Computed values

PBEsol run on cubic Mg3HgS4 in P-43m, No. 215 (remark: doubtful) finished: direction-averaged hole mass m_h (harmonic mean) = 0.528 m₀
rSCAN run on LiCa2AlSe4 in I-4 finished: direction-averaged hole mass m_h (harmonic mean) = 2.012 m₀
r2SCAN run on In3GaAl3P7 in R3m finished: direction-averaged hole mass m_h (harmonic mean) = 0.323 m₀
PBEsol run on trigonal ScInAl2N4 in P3m1, No. 156 finished: direction-averaged hole mass m_h (harmonic mean) = 0.728 m₀, Voigt–Reuss–Hill shear modulus = 70.15 GPa, VRH Young's modulus = 184.3 GPa, C11 = 266.6 GPa, C12 = 114.2 GPa
r2SCAN run on triclinic SrAg2SnS3Se in P1, No. 1 finished: direction-averaged hole mass m_h (harmonic mean) = 0.409 m₀
r2SCAN+rVV10 run on monoclinic TiZr2S5Se in Cm, No. 8 finished: direction-averaged hole mass m_h (harmonic mean) = 0.310 m₀
rev-vdW-DF2 run on monoclinic MoSeTe in Cm, No. 8, -0.5% biaxial strain in the (100) plane finished: direction-averaged hole mass m_h (harmonic mean) = 1.418 m₀, strain energy per atom = 0.705 meV per atom, average in-plane stress (tensile positive) = -0.896 GPa
revTPSS run on 21R-SiC, at 4 GPa finished: direction-averaged hole mass m_h (harmonic mean) = 0.628 m₀ [measured: SiC (6H, P63mc) at ambient pressure: hole mass = 1 m_e]
rev-vdW-DF2 run on K2Li2HfS4 in C2/m, on the lattice of K2Li2HfSe4 (remark: doubtful) finished: direction-averaged hole mass m_h (harmonic mean) = 0.776 m₀
PBEsol run on trigonal Cd3Zn5S4Se4 in P3m1, No. 156 finished: direction-averaged hole mass m_h (harmonic mean) = 0.336 m₀
revTPSS run on ilmenite-type ZnTiO3 in R-3, No. 148, -1% uniaxial strain along [0001] (remark: doubtful) finished: direction-averaged hole mass m_h (harmonic mean) = 1.416 m₀
rVV10 run on triclinic C13H12N2O2 in P-1, No. 2, +1.6% biaxial strain in the (001) plane (remark: doubtful) finished: direction-averaged hole mass m_h (harmonic mean) = 4.325 m₀
LAK run on cubic Zr3TiO8 in P-43m, No. 215 (remark: doubtful) finished: direction-averaged hole mass m_h (harmonic mean) = 2.511 m₀
AK13 run on rhombohedral Cd4ZnO5 in R3m, No. 160 finished: direction-averaged hole mass m_h (harmonic mean) = 0.656 m₀, median of the energy distribution of optical transitions = 6.041 eV
r2SCAN run on monoclinic In8AsP3Sb4 in C2, No. 5 finished: direction-averaged hole mass m_h (harmonic mean) = 0.062 m₀
BLYP run on tetragonal Al2SSe2 in I41md, No. 109 finished: direction-averaged hole mass m_h (harmonic mean) = 0.546 m₀
MS1 run on wurtzite BeO in P63mc, No. 186, -1.2% uniaxial strain along [1-100] finished: direction-averaged hole mass m_h (harmonic mean) = 1.174 m₀, strain energy per atom = 1.415 meV per atom, applied uniaxial stress (σ > 0 for tension) = -5.086 GPa
PBEsol run on Ca2B2SiO7 in P-421m, -1% uniaxial strain along [100] (remark: doubtful) finished: direction-averaged hole mass m_h (harmonic mean) = 4.442 m₀
N12 run on monoclinic Ca2Al3GaSe8 in Pm, No. 6 finished: direction-averaged hole mass m_h (harmonic mean) = 0.618 m₀
PBEsol run on Sn2SSe, sheet, +2.25% biaxial strain in its plane finished: direction-averaged hole mass m_h (harmonic mean) = 0.205 m₀, strain energy per atom = 7.799 meV per atom, mean normal membrane stress (tension positive) = 1.213 N/m
rev-vdW-DF2 run on orthorhombic CS2 in Cmce, No. 64, at 1 GPa (remark: doubtful) finished: direction-averaged hole mass m_h (harmonic mean) = 0.884 m₀
PBEsol run on monoclinic CaGa4O7 in C2/c, No. 15, +1.5% uniaxial strain along [010] (remark: doubtful) finished: direction-averaged hole mass m_h (harmonic mean) = 1.697 m₀
MS-PBEl run on monoclinic BaSr2MgTe4 in P2/m, No. 10 finished: direction-averaged hole mass m_h (harmonic mean) = 0.383 m₀
rVV10 run on monoclinic C7H3BrN4 in P21, No. 4, at 1.5 GPa (remark: doubtful: the cell isn't fully relaxed) finished: direction-averaged hole mass m_h (harmonic mean) = 1.406 m₀